Simulation summary

amorphous Si3N4 with surface densities of 4.3 NH2 and 4.3 NH per nm², RuO4 adsorbed on a full inhibitor layer of CF3COOH (bound by CF3COOH + NH2* → C2O2F3* + NH3; 3.4 per nm²), 1.16 nm² supercell
functional: transition-state theory on rev-vdW-DF2//r²SCAN+rVV10
remark: not checked against measurements; one patch of a glass that a learned potential made; the slab has a lower form; with estimated vibrations
Arrhenius E_des for intact molecular desorption at 250 °C: 0.28 eV
log10 of the molecular desorption rate constant in s⁻¹ at 150 °C: 12.0
log10 of the molecular desorption rate constant in s⁻¹ at 250 °C: 12.7
log10 of the molecular desorption rate constant in s⁻¹ at 350 °C: 13.1

clean ruthenium (0001) surface, tris(dimethylamino)silane adsorbed on a full inhibitor layer of aniline (bound by aniline → C6H6N* + ½ H2; 1.9 per nm²), less one molecule per cell,, 1.57 nm² supercell
functional: transition-state theory on optB88-vdW//r²SCAN+rVV10
remark: not checked against measurements; with estimated vibrations
Arrhenius E_des for intact molecular desorption at 250 °C: 1.24 eV
log10 of the molecular desorption rate constant in s⁻¹ at 150 °C: 6.2
log10 of the molecular desorption rate constant in s⁻¹ at 250 °C: 9.0
log10 of the molecular desorption rate constant in s⁻¹ at 350 °C: 10.9

hydroxylated ZrO2(-111) in the monoclinic phase, with 4.5 bridging OH/nm², MoO2Cl2 adsorbed on a full inhibitor layer of aniline (bound by aniline + OH* → C6H6N* + H2O; 2.3 per nm²), less one molecule per cell,, 1.33 nm² supercell
functional: transition-state theory on optB88-vdW//r²SCAN+rVV10
remark: not checked against measurements; with estimated vibrations
Arrhenius E_des for intact molecular desorption at 400 °C: 1.98 eV
log10 of the molecular desorption rate constant in s⁻¹ at 250 °C: -0.4
log10 of the molecular desorption rate constant in s⁻¹ at 400 °C: 3.9
log10 of the molecular desorption rate constant in s⁻¹ at 550 °C: 6.6

non-crystalline TiO2 with 4.1 surface OH groups per square nanometer, tricarbonyl(trimethylenemethane)ruthenium adsorbed on a full inhibitor layer of acetylacetone (enol) (bound by Hacac + OH* → C5H7O2* + H2O; 2.0 per nm²), less one molecule per cell,, 1.46 nm² supercell
functional: transition-state theory on optB88-vdW//r²SCAN+rVV10
remark: not checked against measurements; one patch of a glass that a learned potential made; with estimated vibrations
Arrhenius E_des for intact molecular desorption at 250 °C: 0.85 eV
log10 of the molecular desorption rate constant in s⁻¹ at 150 °C: 7.4
log10 of the molecular desorption rate constant in s⁻¹ at 250 °C: 9.4
log10 of the molecular desorption rate constant in s⁻¹ at 350 °C: 10.7

clean tungsten (110) surface, tetrakis(dimethylamido)hafnium adsorbed on a full inhibitor layer of benzotriazole (bound by benzotriazole → C6H5N3*; 2.0 per nm²), 1.48 nm² supercell
functional: transition-state theory on optB88-vdW//r²SCAN+rVV10
remark: not checked against measurements; with estimated vibrations
Arrhenius E_des for intact molecular desorption at 250 °C: 1.14 eV
log10 of the molecular desorption rate constant in s⁻¹ at 150 °C: 5.5
log10 of the molecular desorption rate constant in s⁻¹ at 250 °C: 8.1
log10 of the molecular desorption rate constant in s⁻¹ at 350 °C: 9.9

bare Cu(111), H2O adsorbed on a full inhibitor layer of 2,2,6,6-tetramethyl-3,5-heptanedione (enol) (bound by Hthd → C11H19O2* + ½ H2; 1.3 per nm²), 1.48 nm² cell
functional: transition-state theory on optB88-vdW//r²SCAN+rVV10
remark: r2SCAN+rVV10 missed its lab check on layers' densities and losses; includes a rearrangement of the surface
Arrhenius E_des for intact molecular desorption at 250 °C: 0.68 eV
log10 of the molecular desorption rate constant in s⁻¹ at 150 °C: 8.2
log10 of the molecular desorption rate constant in s⁻¹ at 250 °C: 9.7
log10 of the molecular desorption rate constant in s⁻¹ at 350 °C: 10.8
log10 of the molecular desorption rate constant in s⁻¹ at 450 °C: 11.5

non-crystalline SiO2 with 4.1 surface OH groups per square nanometer, (cyclopentadienyl)trimethoxohafnium adsorbed on a full inhibitor layer of bis(dimethylamino)dimethylsilane (bound by SiMe2(NMe2)2 + H* → SiC4H12N* + C2H7N; 2.1 per nm²), 1.45 nm² supercell
functional: transition-state theory on r²SCAN+rVV10
remark: not checked against measurements; one patch of a glass that a learned potential made; the slab has a lower form; with estimated vibrations
Arrhenius E_des for intact molecular desorption at 250 °C: 0.65 eV
log10 of the prefactor of molecular desorption in s⁻¹ at 250 °C: 18.3
log10 of the molecular desorption rate constant in s⁻¹ at 150 °C: 10.6
log10 of the molecular desorption rate constant in s⁻¹ at 250 °C: 12.1
log10 of the molecular desorption rate constant in s⁻¹ at 350 °C: 13.1

clean platinum (111) surface, pyridine adsorbed, 1.07 nm² supercell
functional: transition-state theory on r²SCAN+rVV10
remark: its electronic state is in doubt
Arrhenius E_des for intact molecular desorption at 250 °C: 2.05 eV
log10 of the prefactor of molecular desorption in s⁻¹ at 250 °C: 19.1
log10 of the molecular desorption rate constant in s⁻¹ at 150 °C: -5.3
log10 of the molecular desorption rate constant in s⁻¹ at 250 °C: -0.6
log10 of the molecular desorption rate constant in s⁻¹ at 350 °C: 2.6
log10 of the molecular desorption rate constant in s⁻¹ at 450 °C: 4.8

pristine (100) surface of TiN, 1-hexene adsorbed, 1.16 nm² supercell
functional: transition-state theory on optB88-vdW//r²SCAN+rVV10
remark: not checked against measurements; crowded by its periodic images
Arrhenius E_des for intact molecular desorption at 250 °C: 0.78 eV
log10 of the molecular desorption rate constant in s⁻¹ at 150 °C: 8.3
log10 of the molecular desorption rate constant in s⁻¹ at 250 °C: 10.1
log10 of the molecular desorption rate constant in s⁻¹ at 350 °C: 11.3
log10 of the molecular desorption rate constant in s⁻¹ at 450 °C: 12.1

non-crystalline HfO2 with 6.7 surface OH groups per square nanometer, benzoic acid adsorbed, 1.19 nm² supercell
functional: transition-state theory on rev-vdW-DF2//r²SCAN+rVV10
remark: not checked against measurements; one patch of a glass that a learned potential made
Arrhenius E_des for intact molecular desorption at 250 °C: 1.40 eV
log10 of the molecular desorption rate constant in s⁻¹ at 150 °C: 1.8
log10 of the molecular desorption rate constant in s⁻¹ at 250 °C: 5.1
log10 of the molecular desorption rate constant in s⁻¹ at 350 °C: 7.2
log10 of the molecular desorption rate constant in s⁻¹ at 450 °C: 8.8

non-crystalline Al2O3 with 7.2 surface OH groups per square nanometer, dicarbonyl(methylcyclopentadienyl)(nitrosyl)molybdenum adsorbed on a full inhibitor layer of acetylacetone (enol) (bound by Hacac + OH* → C5H7O2* + H2O; 3.6 per nm²), less one molecule per cell,, 1.11 nm² supercell
functional: transition-state theory on ωB97M-V//r²SCAN+rVV10
remark: not checked against measurements; one patch of a glass that a learned potential made; the slab has a lower form; with estimated vibrations
Arrhenius E_des for intact molecular desorption at 250 °C: 0.62 eV
log10 of the molecular desorption rate constant in s⁻¹ at 150 °C: 10.4
log10 of the molecular desorption rate constant in s⁻¹ at 250 °C: 11.9
log10 of the molecular desorption rate constant in s⁻¹ at 350 °C: 12.8

bare C54-TiSi2(001), HfCl4 adsorbed on a full inhibitor layer of ethanol (bound by EtOH → C2H5O* + H*; 5.1 per nm²), less one molecule per cell,, 1.57 nm² cell
functional: transition-state theory on optB88-vdW//r²SCAN+rVV10
remark: not checked against measurements; the slab has a lower form; with estimated vibrations
Arrhenius E_des for intact molecular desorption at 250 °C: 0.60 eV
log10 of the molecular desorption rate constant in s⁻¹ at 150 °C: 9.4
log10 of the molecular desorption rate constant in s⁻¹ at 250 °C: 10.7
log10 of the molecular desorption rate constant in s⁻¹ at 350 °C: 11.6

amorphous WO3, OH coverage 4.1 nm⁻² (native WOx model), aniline adsorbed, 1.46 nm² supercell
functional: transition-state theory on optB88-vdW//r²SCAN+rVV10
remark: not checked against measurements; one patch of a glass that a learned potential made
Arrhenius E_des for intact molecular desorption at 250 °C: 1.09 eV
log10 of the molecular desorption rate constant in s⁻¹ at 150 °C: 4.8
log10 of the molecular desorption rate constant in s⁻¹ at 250 °C: 7.3
log10 of the molecular desorption rate constant in s⁻¹ at 350 °C: 8.9
log10 of the molecular desorption rate constant in s⁻¹ at 450 °C: 10.1

amorphous Ta2O5 with 4.7 OH per nm², HfCl4 adsorbed on a full inhibitor layer of butylphosphonic acid (bound by BuPO3H2 + OH* → PC4H10O3* + H2O; 4.7 per nm²), 1.27 nm² cell
functional: transition-state theory on HSE06-D3(BJ)//r²SCAN+rVV10
remark: not checked against measurements; one patch of a glass that a learned potential made; the slab has a lower form; with estimated vibrations
Arrhenius E_des for intact molecular desorption at 250 °C: 0.47 eV
log10 of the molecular desorption rate constant in s⁻¹ at 150 °C: 10.9
log10 of the molecular desorption rate constant in s⁻¹ at 250 °C: 12.0
log10 of the molecular desorption rate constant in s⁻¹ at 350 °C: 12.7

clean molybdenum (110) surface, trichloro(cyclopentadienyl)hafnium adsorbed, 1.12 nm² supercell
functional: transition-state theory on r²SCAN+rVV10
remark: the adsorbed molecule has a nearly broken bond
Arrhenius E_des for intact molecular desorption at 250 °C: 3.16 eV
log10 of the prefactor of molecular desorption in s⁻¹ at 250 °C: 18.5
log10 of the molecular desorption rate constant in s⁻¹ at 150 °C: -19.1
log10 of the molecular desorption rate constant in s⁻¹ at 250 °C: -11.9
log10 of the molecular desorption rate constant in s⁻¹ at 350 °C: -7.1
log10 of the molecular desorption rate constant in s⁻¹ at 450 °C: -3.6